Formula & Symmetry & System & Theory & Remark & Result \\
\hline
WSO6 & P4/mmm & - & DFT (PBE) & - & density of states within about 0.2 eV of the Fermi level 0.524 states/eV per atom \\
GeNbSi₂Ti₂ & P2/m & under biaxial strain of +3% in the (001) plane & rSCAN & - & density of states within about 0.2 eV of the Fermi level 0.465 states/eV per atom \\
Al₂Rh & P4/mmm & - & WC & - & density of states within about 0.2 eV of the Fermi level 0.419 states/eV per atom; mean Fermi velocity 7.275 10⁵ m/s \\
B₆Y & Pm3̄m & - & DFT (PBE) & - & density of states within about 0.2 eV of the Fermi level 0.120 states/eV per atom \\
GeNi₂Pt₂Si₃ & Pm & uniaxial ε_[010] = +1.5%, ε_⊥ = 0 & DFT (PBE) & - & density of states within about 0.2 eV of the Fermi level 0.246 states/eV per atom \\
tetragonal NbRu & - & - & revPBE & - & density of states within about 0.2 eV of the Fermi level 1.158 states/eV per atom; mean Fermi velocity 4.674 10⁵ m/s \\
CoNiSi₄ & R3̄m & - & DFT (PBEsol) & - & density of states within about 0.2 eV of the Fermi level 0.178 states/eV per atom \\
MoReS₂Te₂ & P3m1 & - & LDA (VWN) & - & density of states within about 0.2 eV of the Fermi level 0.472 states/eV per atom \\
Ga₂GeSnTi₂ & P4mm & - & DFT (PBEsol) & - & density of states within about 0.2 eV of the Fermi level 0.649 states/eV per atom \\
Fe₄Sb₂Zr₃ & P6̄2m & pressurized to 6 GPa & DFT-LDA & - & density of states within about 0.2 eV of the Fermi level 0.776 states/eV per atom \\
WVS3Se & P3m1 & - & r2SCAN meta-GGA & - & density of states within about 0.2 eV of the Fermi level 0.097 states/eV per atom; spin polarisation near the Fermi level -51.87 %; largest spin moment on one atom 0.865 μB \\
BiO₃Ti & R3̄c & - & r2SCAN meta-GGA & - & density of states within about 0.2 eV of the Fermi level 0.374 states/eV per atom \\
MoW₂ & P3̄m1 & under biaxial strain of -1.5% in the (0001) plane & DFT (PBEsol) & - & density of states within about 0.2 eV of the Fermi level 0.493 states/eV per atom; mean Fermi velocity 8.111 10⁵ m/s; mean in-plane stress, positive in tension -8.099 GPa \\
Co₄HfNbSi₄ & Cmmm & under biaxial strain of +0.8% in the (010) plane & PBE+SOC & - & density of states within about 0.2 eV of the Fermi level 0.543 states/eV per atom \\
LiNiOS & R3m & at 8 GPa & DFT (PBE) & - & density of states within about 0.2 eV of the Fermi level 0.563 states/eV per atom; mean Fermi velocity 2.804 10⁵ m/s \\
BiSb & P6₃mc & - & rSCAN & - & density of states within about 0.2 eV of the Fermi level 0.222 states/eV per atom; mean Fermi velocity 3.294 10⁵ m/s; energy relative to the R3m structure 142.8 meV/atom \\
NbPtS₄ & C2/m & - & DFT-LDA & - & density of states within about 0.2 eV of the Fermi level 0.609 states/eV per atom \\
Ba₂MnNiO₆ & P4/mmm & under uniaxial strain of +1% in the [110] direction & DFT (PBEsol) & - & density of states within about 0.2 eV of the Fermi level 0.962 states/eV per atom; spin polarisation near the Fermi level 3.56 %; largest spin moment on one atom 2.317 μB \\
Ge3C & C2/m & - & r2SCAN meta-GGA & - & density of states within about 0.2 eV of the Fermi level 0.046 states/eV per atom \\
WTiC2 & P-6m2 & - & DFT (PBE) & - & density of states within about 0.2 eV of the Fermi level 0.375 states/eV per atom; mean Fermi velocity 6.021 10⁵ m/s \\
Fe₄Mn & I4/mmm & - & vdW-DF-C09 & - & density of states within about 0.2 eV of the Fermi level 1.020 states/eV per atom; spin polarisation near the Fermi level 43.84 %; largest spin moment on one atom 2.225 μB \\
Heusler LiNi₂Sn & - & cell parameters taken from MnNi₂Sn & DFT (PBEsol) & - & density of states within about 0.2 eV of the Fermi level 0.613 states/eV per atom; mean Fermi velocity 5.390 10⁵ m/s; largest spin moment on one atom 0.000 μB \\
AuCuO₂ & R3̄m & pressurized to 8 GPa & BLYP & doubtful: the run may have ended in a false, metastable or unconverged electronic or spin state & density of states within about 0.2 eV of the Fermi level 0.933 states/eV per atom; mean Fermi velocity 2.649 10⁵ m/s; largest spin moment on one atom 0.000 μB \\
TaN & P63/mmc & - & DFT (PBE) & - & density of states within about 0.2 eV of the Fermi level 0.169 states/eV per atom \\